First-principles data

α-cristobalite SiO2(101) with 4.9 single silanols per nm², reaction O-H* + [Cu(iPr-amd)]2 → O-Cu2(iPr-amd)* + HiPr-amd (first ligand exchange; iPr-amd = N,N'-diisopropylacetamidinato), 1.63 nm² cell
functional: HSE06-D3(BJ)//r2SCAN+rVV10
E_LUMO − E_vac of the slab after reaction, with any gaseous byproduct removed: -0.75 eV

otherwise clean GaP(001)(2×4) terminated by heterodimers, reaction PH3(g) + Cl* → PH2* + HCl(g) (exchange with a surface group; the molecule's H atom bonds to the surface group's Cl atom, and the rest of the molecule stays on the surface) at a surface Ga atom, next to one H-capped P atom, supercell area 2.36 nm²
functional: r2SCAN+rVV10
remark: its k-points omit Γ, so the gap may be too wide
E_LUMO − E_vac of the slab after reaction, with any gaseous byproduct removed: -3.49 eV

H/Ge(100)-(2×1) with H-Ge-Ge-H dimers, etch step (*Ge)2(*GeH)Ge• + NF3(g) → (*Ge)2(*GeH)GeF + NF2(g) (the dangling bond taking F from NF3), 1.28 nm² surface cell
functional: r2SCAN+rVV10
remark: its k-points omit Γ, so the gap may be too wide
vacuum-referenced energy of the slab's lowest unoccupied state after reaction and desorption of any volatile product: -3.83 eV

hydroxylated α-Al2O3(0001), with 15.3 bridging OH per nm², reaction O-H* + O-Zr(NEtMe)3* → (O)2Zr(NEtMe)2* + HNEtMe (later ligand exchange; following O-H* + Zr(NEtMe)4 → O-Zr(NEtMe)3* + HNEtMe; the grafted Zr is bonded to one O and two OH of the surface), 1.37 nm² cell
functional: HSE06-D3(BJ)//r2SCAN+rVV10
E_LUMO − E_vac of the slab after reaction, with any gaseous byproduct removed: -0.97 eV

diamond(100)-(2×1), with one H on each dimer atom, etch step (*C)2(*CH)CH + HCl(g) → (*C)2(*CH)CCl + H2(g) (HCl replacing H), 1.01 nm² cell
functional: HSE06-D3(BJ)//r2SCAN+rVV10
remark: its k-points omit Γ, so the gap may be too wide
vacuum-referenced energy of the slab's lowest unoccupied state after reaction and desorption of any volatile product: -0.92 eV

β-Si3N4(0001) with 6.0 NH2 and 6.0 NH per nm², reaction N-H* + N-InMe2* → (N)2InMe* + CH4 (later ligand exchange; following N-H* + InMe3 → N-InMe2* + CH4; the grafted In is bonded to one N and two NH2 of the surface), 1.50 nm² cell
functional: HSE06-D3(BJ)//r2SCAN+rVV10
E_LUMO − E_vac of the slab after reaction, with any gaseous byproduct removed: -0.87 eV

Si(100)-(2×1) fully terminated by H–Si–Si–OH dimers, all oriented the same way along the row, reaction O-H* + Ta(NMe2)5 → O-Ta(NMe2)4* + HNMe2 (first ligand exchange), 1.18 nm² supercell
functional: HSE06-D3(BJ)//r2SCAN+rVV10
remark: its k-points omit Γ, so the gap may be too wide
E_LUMO − E_vac of the slab after reaction, with any gaseous byproduct removed: -2.70 eV

β-Ga2O3(010) surface without terminating groups, etch step *Ga + *OH + HBr(g) → *Ga-Br + H2O(g) (HBr turning OH into H2O; once the site has reacted with 1 HBr), 1.37 nm² surface cell
functional: HSE06-D3(BJ)//r2SCAN+rVV10
remark: the surface is metastable, as it has a lower form
vacuum-referenced energy of the slab's lowest unoccupied state after reaction and desorption of any volatile product: -4.47 eV

a-InGaZnO4 slab with a surface OH concentration of 6.9 per nm², reaction O-H* + O-TaCl4* → (O)2TaCl3* + HCl (later ligand exchange; following O-H* + TaCl5 → O-TaCl4* + HCl; the grafted Ta is bonded to one O and one OH of the surface), 1.16 nm² supercell
functional: HSE06-D3(BJ)//r2SCAN+rVV10
remark: one patch of a glass that a learned potential made
E_LUMO − E_vac of the slab after reaction, with any gaseous byproduct removed: -4.48 eV